Benchmark for Ca3BCNCl2 (Pnma)

### Density
| source | value | notes |
|---|---|---|
| r2SCAN | 2.54 g/cm³ | calculated |
| lab | 2.53 g/cm³ | orthorhombic, X-ray density |